Relaxed structures from a DFT study of Nb on Fe's site in Fe (Im-3m)

They can include metastable forms and reference structures, such as a clean host or a free molecule. Learned potentials proposed many of the starting structures, and made any amorphous part.

A periodic cell (Fe127Nb, net moment 281.8 μB), relaxed in RPBE:
128
Lattice="0 11.4422 0 11.4422 0 0 0 0 -11.4422" pbc="T T T"
Fe 4.296 1.433 -10.015
Fe 7.146 1.433 -10.015
Fe 1.466 1.466 -10.047
Fe 9.977 1.466 -10.047
Fe 1.433 4.296 -10.015
Fe 4.295 4.295 -10.014
Fe 7.147 4.295 -10.014
Fe 10.009 4.296 -10.015
Fe 1.433 7.146 -10.015
Fe 4.295 7.147 -10.014
Fe 7.147 7.147 -10.014
Fe 10.009 7.146 -10.015
Fe 1.466 9.977 -10.047
Fe 4.296 10.009 -10.015
Fe 7.146 10.009 -10.015
Fe 9.977 9.977 -10.047
Nb 0 0 -8.582
Fe 2.882 0 -8.582
Fe 5.721 0 -8.582
Fe 8.56 0 -8.582
Fe 0 2.882 -8.582
Fe 2.869 2.869 -8.582
Fe 5.721 2.864 -8.582
Fe 8.573 2.869 -8.582
Fe 0 5.721 -8.582
Fe 2.864 5.721 -8.582
Fe 5.721 5.721 -8.582
Fe 8.578 5.721 -8.582
Fe 0 8.56 -8.582
Fe 2.869 8.573 -8.582
Fe 5.721 8.578 -8.582
Fe 8.573 8.573 -8.582
Fe 4.296 1.433 -7.148
Fe 7.146 1.433 -7.148
Fe 1.466 1.466 -7.116
Fe 9.977 1.466 -7.116
Fe 1.433 4.296 -7.148
Fe 4.295 4.295 -7.149
Fe 7.147 4.295 -7.149
Fe 10.009 4.296 -7.148
Fe 1.433 7.146 -7.148
Fe 4.295 7.147 -7.149
Fe 7.147 7.147 -7.149
Fe 10.009 7.146 -7.148
Fe 1.466 9.977 -7.116
Fe 4.296 10.009 -7.148
Fe 7.146 10.009 -7.148
Fe 9.977 9.977 -7.116
Fe 0 0 -5.699
Fe 2.869 0 -5.712
Fe 5.721 0 -5.717
Fe 8.573 0 -5.712
Fe 0 2.869 -5.712
Fe 2.875 2.875 -5.706
Fe 5.721 2.865 -5.717
Fe 8.567 2.875 -5.706
Fe 0 5.721 -5.717
Fe 2.865 5.721 -5.717
Fe 5.721 5.721 -5.721
Fe 8.578 5.721 -5.717
Fe 0 8.573 -5.712
Fe 2.875 8.567 -5.706
Fe 5.721 8.578 -5.717
Fe 8.567 8.567 -5.706
Fe 1.433 1.433 -4.286
Fe 4.295 1.432 -4.286
Fe 7.147 1.432 -4.286
Fe 10.009 1.433 -4.286
Fe 1.432 4.295 -4.286
Fe 4.299 4.299 -4.282
Fe 7.143 4.299 -4.282
Fe 10.01 4.295 -4.286
Fe 1.432 7.147 -4.286
Fe 4.299 7.143 -4.282
Fe 7.143 7.143 -4.282
Fe 10.01 7.147 -4.286
Fe 1.433 10.009 -4.286
Fe 4.295 10.01 -4.286
Fe 7.147 10.01 -4.286
Fe 10.009 10.009 -4.286
Fe 0 0 -2.861
Fe 2.864 0 -2.861
Fe 5.721 0 -2.861
Fe 8.578 0 -2.861
Fe 0 2.864 -2.861
Fe 2.865 2.865 -2.861
Fe 5.721 2.861 -2.861
Fe 8.578 2.865 -2.861
Fe 0 5.721 -2.861
Fe 2.861 5.721 -2.861
Fe 5.721 5.721 -2.861
Fe 8.581 5.721 -2.861
Fe 0 8.578 -2.861
Fe 2.865 8.578 -2.861
Fe 5.721 8.581 -2.861
Fe 8.578 8.578 -2.861
Fe 1.433 1.433 -1.435
Fe 4.295 1.432 -1.435
Fe 7.147 1.432 -1.435
Fe 10.009 1.433 -1.435
Fe 1.432 4.295 -1.435
Fe 4.299 4.299 -1.439
Fe 7.143 4.299 -1.439
Fe 10.01 4.295 -1.435
Fe 1.432 7.147 -1.435
Fe 4.299 7.143 -1.439
Fe 7.143 7.143 -1.439
Fe 10.01 7.147 -1.435
Fe 1.433 10.009 -1.435
Fe 4.295 10.01 -1.435
Fe 7.147 10.01 -1.435
Fe 10.009 10.009 -1.435
Fe 0 0 -0.022
Fe 2.869 0 -0.009
Fe 5.721 0 -0.004
Fe 8.573 0 -0.009
Fe 0 2.869 -0.009
Fe 2.875 2.875 -0.015
Fe 5.721 2.865 -0.004
Fe 8.567 2.875 -0.015
Fe 0 5.721 -0.004
Fe 2.865 5.721 -0.004
Fe 5.721 5.721 0
Fe 8.578 5.721 -0.004
Fe 0 8.573 -0.009
Fe 2.875 8.567 -0.015
Fe 5.721 8.578 -0.004
Fe 8.567 8.567 -0.015

A periodic cell (Fe127Nb, net moment 264.9 μB), relaxed in PBEsol:
128
Lattice="0 11.1466 0 11.1466 0 0 0 0 -11.1466" pbc="T T T"
Fe 1.43 1.43 -9.79
Fe 4.185 1.397 -9.757
Fe 6.962 1.397 -9.757
Fe 9.717 1.43 -9.79
Fe 1.397 4.185 -9.757
Fe 4.184 4.184 -9.756
Fe 6.962 4.184 -9.756
Fe 9.75 4.185 -9.757
Fe 1.397 6.962 -9.757
Fe 4.184 6.962 -9.756
Fe 6.962 6.962 -9.756
Fe 9.75 6.962 -9.757
Fe 1.43 9.717 -9.79
Fe 4.185 9.75 -9.757
Fe 6.962 9.75 -9.757
Fe 9.717 9.717 -9.79
Nb 0 0 -8.36
Fe 2.813 0 -8.36
Fe 5.573 0 -8.36
Fe 8.334 0 -8.36
Fe 0 2.813 -8.36
Fe 2.796 2.796 -8.36
Fe 5.573 2.789 -8.36
Fe 8.35 2.796 -8.36
Fe 0 5.573 -8.36
Fe 2.789 5.573 -8.36
Fe 5.573 5.573 -8.36
Fe 8.357 5.573 -8.36
Fe 0 8.334 -8.36
Fe 2.796 8.35 -8.36
Fe 5.573 8.357 -8.36
Fe 8.35 8.35 -8.36
Fe 4.185 1.397 -6.963
Fe 6.962 1.397 -6.963
Fe 1.397 4.185 -6.963
Fe 4.184 4.184 -6.964
Fe 6.962 4.184 -6.964
Fe 9.75 4.185 -6.963
Fe 1.397 6.962 -6.963
Fe 4.184 6.962 -6.964
Fe 6.962 6.962 -6.964
Fe 9.75 6.962 -6.963
Fe 4.185 9.75 -6.963
Fe 6.962 9.75 -6.963
Fe 1.43 1.43 -6.93
Fe 9.717 1.43 -6.93
Fe 1.43 9.717 -6.93
Fe 9.717 9.717 -6.93
Fe 2.796 0 -5.563
Fe 5.573 0 -5.571
Fe 8.35 0 -5.563
Fe 0 2.796 -5.563
Fe 2.802 2.802 -5.558
Fe 5.573 2.791 -5.569
Fe 8.345 2.802 -5.558
Fe 0 5.573 -5.571
Fe 2.791 5.573 -5.569
Fe 5.573 5.573 -5.572
Fe 8.356 5.573 -5.569
Fe 2.802 8.345 -5.558
Fe 8.345 8.345 -5.558
Fe 0 8.35 -5.563
Fe 5.573 8.356 -5.569
Fe 0 0 -5.547
Fe 1.397 1.397 -4.175
Fe 4.184 1.396 -4.176
Fe 6.962 1.396 -4.176
Fe 9.75 1.397 -4.175
Fe 1.396 4.184 -4.176
Fe 4.188 4.188 -4.172
Fe 6.959 4.188 -4.172
Fe 9.751 4.184 -4.176
Fe 1.396 6.962 -4.176
Fe 4.188 6.959 -4.172
Fe 6.959 6.959 -4.172
Fe 9.751 6.962 -4.176
Fe 1.397 9.75 -4.175
Fe 9.75 9.75 -4.175
Fe 4.184 9.751 -4.176
Fe 6.962 9.751 -4.176
Fe 0 0 -2.787
Fe 2.789 0 -2.787
Fe 5.573 0 -2.787
Fe 8.357 0 -2.787
Fe 0 2.789 -2.787
Fe 2.791 2.791 -2.787
Fe 5.573 2.787 -2.787
Fe 8.356 2.791 -2.787
Fe 0 5.573 -2.787
Fe 2.787 5.573 -2.787
Fe 5.573 5.573 -2.787
Fe 8.359 5.573 -2.787
Fe 0 8.357 -2.787
Fe 2.791 8.356 -2.787
Fe 5.573 8.359 -2.787
Fe 8.356 8.356 -2.787
Fe 1.397 1.397 -1.398
Fe 4.184 1.396 -1.398
Fe 6.962 1.396 -1.398
Fe 9.75 1.397 -1.398
Fe 1.396 4.184 -1.398
Fe 4.188 4.188 -1.401
Fe 6.959 4.188 -1.401
Fe 9.751 4.184 -1.398
Fe 1.396 6.962 -1.398
Fe 4.188 6.959 -1.401
Fe 6.959 6.959 -1.401
Fe 9.751 6.962 -1.398
Fe 1.397 9.75 -1.398
Fe 9.75 9.75 -1.398
Fe 4.184 9.751 -1.398
Fe 6.962 9.751 -1.398
Fe 0 0 -0.026
Fe 2.796 0 -0.01
Fe 5.573 0 -0.003
Fe 8.35 0 -0.01
Fe 0 2.796 -0.01
Fe 2.802 2.802 -0.015
Fe 5.573 2.791 -0.004
Fe 8.345 2.802 -0.015
Fe 0 5.573 -0.003
Fe 2.791 5.573 -0.004
Fe 5.573 5.573 -0.001
Fe 8.356 5.573 -0.004
Fe 2.802 8.345 -0.015
Fe 8.345 8.345 -0.015
Fe 0 8.35 -0.01
Fe 5.573 8.356 -0.004
